compound & space group & functional & result \\
\hline
TcP$_{3}$ & Pnma & r²SCAN & binding energy E$_{b}$ of the Frohlich hole polaron 16 meV; electron polaron binding energy (Fröhlich model) 15 meV \\
Cu$_{3}$TaSe$_{2}$S$_{2}$ & Cmm2 & r²SCAN & E$_{f}$ -0.7 eV atom⁻¹ \\